Simulation summary

rev-vdW-DF2//r2SCAN+rVV10 gives the etch step (*N)2(*NH)SiF + HF(g) + HF(g) → (*N)2SiF2···*NH2 + HF(g) (HF adding across the Si-N back bond (to *NH), with a second HF as the proton's relay) on β-Si₃N₄(0001) with 6.0 × 10¹⁴ OH/cm² and 6.0 × 10¹⁴ NH/cm² (1.50 nm² cell) (remark: r2SCAN+rVV10 missed its lab check on barriers; a higher saddle may lie on the way; the surface is metastable, as it has a lower form) an activation barrier (from the adsorbed state) of 0.70 eV, a transition-state energy (relative to the separated reactants) of -0.31 eV, a reverse barrier (from an intermediate) of 0.22 eV and an overall barrier (largest rise from any state to a later one, desorption included) of 1.31 eV. r2SCAN+rVV10 predicts that the reaction N-H* + Ru(tmm)(CO)3 → N-Ru(CO)3(tmm·H)* (Ru(tmm)(CO)3 = tricarbonyl(trimethylenemethane)ruthenium) on amorphous Si2N2O with 1.7 NH2, 3.4 OH and 3.4 NH per nm² (1.18 nm² cell) (remark: this method missed its lab check on barriers; a lower path may exist; its edge-sharing tetrahedra may be unusually reactive; one patch of a glass that a learned potential made; the slab has a lower form) has an activation barrier (from the adsorbed state) of 1.47 eV and a transition-state energy (relative to the separated reactants) of 0.73 eV. optB88-vdW//r2SCAN+rVV10 predicts that the reaction SiH3(nBu) → C4H11Si* + H* (by C-H scission, with the H going to the surface's N; SiH3(nBu) = butylsilane) on clean TiN(100) (1.16 nm² cell) (remark: r2SCAN+rVV10 missed its lab check on barriers) has an activation barrier (from the adsorbed state) of 1.56 eV and a transition-state energy (relative to the separated reactants) of 0.56 eV. rev-vdW-DF2//r2SCAN+rVV10 predicts that the etch step F(g) → F (on the site's own Ge), with none of the surface's bonds parted (the first reaction of F• near the Ge-Ge back bond of (*Ge)2GeF2; once the site has reacted with 1 F2) on Si₀.₅Ge₀.₅(100)-(2×1) with one F per dimer atom (1.22 nm² cell) (remark: r2SCAN+rVV10 missed its lab check on barriers; a barrierless path may exist; another bond may react more easily; its electronic state is in doubt; one random arrangement of the alloy; semilocal DFT tends to lower or remove radicals' barriers; the etchant has already bound at the start; the saddle may be that of another motion) has an activation barrier (from the start of the path) of 0.63 eV and a transition-state energy (relative to the separated reactants) of -3.27 eV. rev-vdW-DF2 on r2SCAN+rVV10 geometries gives the reaction Si-O + HF → Si-F + H-O of one molecule with one Si-O bond in borophosphosilicate glass with three B and two P to 14 Si (modelled as Si28B6P4O75) (at the bond with the lowest transition state found) (remark: barely checked against measurements; the glass is a bond-switching model; probably about 0.2 eV too low, to judge by coupled cluster on molecules) an activation barrier (from the molecule's lowest state beside the bond) of 0.86 eV. ωB97M-V//r2SCAN+rVV10 predicts that the reaction Ru(acac)2(CO)2 → Ru(acac)2(CO)* + CO (Ru(acac)2(CO)2 = bis(acetylacetonato)dicarbonylruthenium) at a full inhibitor layer of acetic acid (bound by AcOH + OH* → C2H3O2* + H2O; 3.4 per nm²) on amorphous SiO2 with 4.1 OH per nm² (1.45 nm² cell) (remark: not checked against measurements; an unconfirmed saddle; crowded by its periodic images; one patch of a glass that a learned potential made; the slab has a lower form) has an activation barrier (from the adsorbed state) of 1.79 eV. r2SCAN+rVV10 gives the reaction Ru(dmbd)(CO)3 → C9H9O3Ru* + H* (by C-H scission, on the surface's metal atoms; Ru(dmbd)(CO)3 = tricarbonyl(2,3-dimethylbutadiene)ruthenium) on 0.25 ML O(hcp)/Ru(0001) in the (2×2) phase (1.01 nm² cell) (remark: this method missed its lab check on barriers) an activation barrier (from the adsorbed state) of 1.79 eV and a transition-state energy (relative to the separated reactants) of -1.94 eV. rev-vdW-DF2//r2SCAN+rVV10 predicts that the reaction SiCl4(g) → SiCl3* + Cl* (dissociative adsorption) at the two atoms of the upper terrace's last dimer (bare Si and bare Si) on 2×1-reconstructed Si(001) with rebonded SB steps, otherwise H-terminated (4.73 nm² cell) (remark: r2SCAN+rVV10 missed its lab check on barriers; a barrierless path may exist) has an activation barrier (from the adsorbed state) of 0.38 eV, a transition-state energy (relative to the separated reactants) of -0.02 eV, a reverse barrier of 2.33 eV and an overall barrier (largest rise from any state to a later one) of 0.38 eV. rev-vdW-DF2//r2SCAN+rVV10 gives the ligand transfer F* + Al(CH3)3 → CH3* + AlF(CH3)2, which hands CH3 to a top Al atom (originally bonded to 6 F) on sixfold-coordinated site on the α-AlF₃ (011̄2) surface (1.92 nm² cell) (remark: r2SCAN+rVV10 missed its lab check on barriers; a higher saddle may lie on the way; a lower path may exist; much of the barrier may be the way back from a partly reacted state; the saddle may be that of another motion) an activation barrier (from the adsorbed state) of 1.54 eV, a transition-state energy (relative to the separated reactants) of -0.08 eV, a reverse barrier (from the adsorbed products) of 1.71 eV and an overall barrier (largest rise from any state to a later one, desorption included) of 1.69 eV. HSE06-D3(BJ)//r2SCAN+rVV10 gives the reaction Hf(NEtMe)4 → Hf(NEtMe)3* + NEtMe* (Hf(NEtMe)4 = tetrakis(ethylmethylamido)hafnium) on amorphous Al₂O₃ with 7.2 OH per 100 Å² of surface (2.22 nm² cell) (remark: r2SCAN+rVV10 missed its lab check on barriers; includes a surface proton's move; one patch of a glass that a learned potential made; the slab has a lower form) an activation barrier (from the adsorbed state) of 0.99 eV. HSE06-D3(BJ)//r2SCAN+rVV10 predicts that the reaction O-TiCl3* + H2O → O-TiCl2(OH)* + HCl (co-reactant's ligand exchange; following O-H* + TiCl4 → O-TiCl3* + HCl; the grafted Ti is bonded to one O and one OH of the surface) on hydroxylated anatase TiO2(001), with 4.7 terminal OH per nm² (1.28 nm² cell) (remark: r2SCAN+rVV10 missed its lab check on barriers; a higher saddle may lie on the way; the barrier may be largely the molecule's release from another site) has an activation barrier (from the adsorbed state) of 0.91 eV and a transition-state energy (relative to the separated reactants) of -0.02 eV. RPBE//r2SCAN+rVV10 predicts that the reaction SiHCl3(g) → SiHCl2* + Cl* (dissociative adsorption; the two halves go to the two atoms of one dimer) at whichever two nearby dimer atoms give the lowest path (bare Ge and bare Ge) on clean Ge(001)-2×1, strained by −3.0% in its plane (2.41 nm² cell) (remark: r2SCAN+rVV10 missed its lab check on barriers) has an activation barrier (from the adsorbed state) of 0.58 eV, a transition-state energy (relative to the separated reactants) of 0.76 eV, a reverse barrier of 1.34 eV and an overall barrier (largest rise from any state to a later one) of 0.76 eV.